{"formula": "W2Mo5CrN8", "sg": "Pm, #6", "xc": "PBE", "electronic DOS in a window of about ±0.4 eV centered on the Fermi energy [states/eV per atom]": 0.435}
{"formula": "Hf4Zr3N7", "sg": "R-3m", "case": "+3% shear strain between [0001] and [1-100]", "xc": "PBEsol", "electronic DOS in a window of about ±0.4 eV centered on the Fermi energy [states/eV per atom]": 0.302, "E(ε) − E(0) [meV per atom]": 6.738, "shear stress component [GPa]": 6.189}
{"formula": "Ta2NbWO8", "sg": "C2/m, #12", "case": "-2.4% biaxial strain parallel to (001)", "xc": "PBE", "electronic DOS in a window of about ±0.4 eV centered on the Fermi energy [states/eV per atom]": 0.416, "E(ε) − E(0) [meV per atom]": 12.58, "average in-plane normal stress (+ tensile, − compressive) [GPa]": -7.229}
{"formula": "HfZrN2", "sg": "P3m1, #156", "xc": "MS2", "remark": "doubtful: the k-mesh, or the interpolation on it, may be too coarse", "electronic DOS in a window of about ±0.4 eV centered on the Fermi energy [states/eV per atom]": 0.255}
{"formula": "Ti2MoAlC2", "sg": "P63mc, #186", "case": "pressure: 2.5 GPa", "xc": "RPBE", "electronic DOS in a window of about ±0.4 eV centered on the Fermi energy [states/eV per atom]": 0.361}
{"formula": "W2MoVS8", "sg": "Pmm2", "case": "-1.5% biaxial strain in the (010) plane", "xc": "GFN1-xTB (tight binding)", "electronic DOS in a window of about ±0.4 eV centered on the Fermi energy [states/eV per atom]": 0.361, "E(ε) − E(0) [meV per atom]": 4.188, "average in-plane normal stress (+ tensile, − compressive) [GPa]": -2.883}
{"formula": "InGe2TaTe8", "sg": "Cm, #8", "case": "+1.5% [010] uniaxial strain", "xc": "r2SCAN", "electronic DOS in a window of about ±0.4 eV centered on the Fermi energy [states/eV per atom]": 0.253}
{"formula": "TiMn2", "sg": "P63/mmc", "xc": "PBEsol", "electronic DOS in a window of about ±0.4 eV centered on the Fermi energy [states/eV per atom]": 1.301}
{"formula": "Cr2MnSb3", "sg": "P-3m1, #164", "case": "+0.5% biaxial strain parallel to (0001)", "xc": "r2SCAN", "electronic DOS in a window of about ±0.4 eV centered on the Fermi energy [states/eV per atom]": 0.442, "spin polarization P close to the Fermi level [%]": 25.93, "maximum spin magnetic moment on a single atom [Bohr magnetons]": 3.499}
{"formula": "SnGe", "sg": "P3m1, #156", "xc": "r²SCAN+D3(BJ)", "electronic DOS in a window of about ±0.4 eV centered on the Fermi energy [states/eV per atom]": 0.115}
{"formula": "HfMn6Sn6", "sg": "P6/mmm", "xc": "optB88-vdW", "remark": "doubtful: the average over energy may be far from the value at the Fermi level itself, and can even change the other way", "electronic DOS in a window of about ±0.4 eV centered on the Fermi energy [states/eV per atom]": 0.562, "spin polarization P close to the Fermi level [%]": -2.33}
{"formula": "WReS3Se", "sg": "Cm, #8", "xc": "LDA", "electronic DOS in a window of about ±0.4 eV centered on the Fermi energy [states/eV per atom]": 0.394}